First-principles data

crystal	symmetry	theory	enthalpy of mixing ΔH$_{mix}$ from the P4/mmm end members PtAu and PtAg [meV atom⁻¹]
Pt$_6$Ag$_5$Au	#139	DFT-PBEsol	-14.84